First-principles data

formula & space group & system & method & remark & result \\
\hline
Sn3S4Se2 & C2/m & - & GLLB-SC & - & hole conductivity effective mass (directional harmonic mean) 0.501 m0 \\
SnSi$_6$C & P3m1 & neutral C-on-Si antisite defect (CSi) (site 2 of 6), vs. pure elements, 32 atoms/cell & DFT (LDA) & doubtful: it includes the strain energy of another functional's geometry & formation enthalpy 1.47 eV \\
RhSrAs & P6$_3$/mmc & neutral interstitial Sr (Sr$_\text{i}$), periodic cell with 24 atoms & SCAN+rVV10 & - & DOS within ~0.4 eV of E$_F$ 0.614 states/eV per atom \\
In$_2$ScY$_3$N$_6$ & Pmmm & - & DFT (r2SCAN) & - & volume per atom 13.5 Å³/atom \\
Ba4GeTeBr2 & P2/m & - & DFT (r2SCAN) & - & ρ 4.571 g cm⁻³; average distance from each atom to its closest neighbor 3.346 Å; a 8.308 Å; unit-cell edge length b 4.920 Å; cell parameter along the c axis 8.600 Å; angle β between the conventional lattice vectors a and c 110.0 degrees \\
platinum silicide & - & (110) film, with a thickness of about 8 Å & HISS & - & calculated band gap 0.00 eV \\
Ti$_7$HfN$_4$ & Imm2 & neutral vacancy on the N sublattice (VN) (site 3 of 3), periodic cell with 36 atoms & DFT (r2SCAN) & - & average outward breathing displacement of the defect's nearest neighbours 0.029 Å; largest displacement of a host atom 0.076 Å \\
Al$_7$Ag$_2$ (11$\bar{2}$0) & P$\bar{3}$1m & 7.6 Å slab & optB88-vdW & - & DOS within ~0.2 eV of E$_F$ 0.381 states/eV per atom \\
BiAu$_3$Sr$_4$ & I4/mmm & neutral vacancy on the Au sublattice (VAu) (8-fold site), vs. pure elements, 32 atoms/cell & WC & doubtful: it includes the strain energy of another functional's geometry & formation enthalpy 1.23 eV \\
PdHf$_2$Si$_2$ & Immm & - & DFT (LDA) & - & DOS within ~0.2 eV of E$_F$ 0.555 states/eV per atom \\
ZnMgSr & - & (001) film, ~8 Å thick, indexed on the ordered crystal's axes, outermost Sr replaced by Ca & DFT (r2SCAN) & - & DOS within ~0.2 eV of E$_F$ 0.674 states/eV per atom \\
GaIn$_8$Pt$_3$ (111) & Pm$\bar{3}$m & 11.1 Å slab & MS-PBEl & - & E$_{vac}$ − E$_F$ 4.01 eV \\